First-principles data

- MgZn2S3 (I-4m2): revPBE0 theoretical largest spacing between adjacent energy levels near the Fermi level 4.423 eV, theoretical electronic gap between occupied and empty levels 4.423 eV
- NiTaO4 (I41md), (110) surface, 4.6 Å film: PBEsol largest local magnetic moment (spin contribution) 0.727 Bohr magnetons
- tetragonal BaZn<sub>2</sub>AlSn (I4mm, no. 107), In<sub>Al</sub> defect, substituted fraction x = 1/5: PBEsol electronic DOS in a window of about ±0.4 eV centered on the Fermi energy 0.336 states/eV per atom
- Co (Fm-3m), Cd substituting for Co, 1 in 27: PET-OMat-S (machine-learned potential) substitution energy 1.35 eV